Within r2SCAN meta-GGA, I substituting for S (2-fold site) in InAlS2 [C2/m] (1 in 16) is found to have a lattice constant a of 10.70 Å, a lattice constant b of 5.914 Å, a lattice constant c of 6.715 Å, a mean distance from the doped site to its 2 nearest neighbours of 2.652 Å and a change in volume per atom of 3.918 %.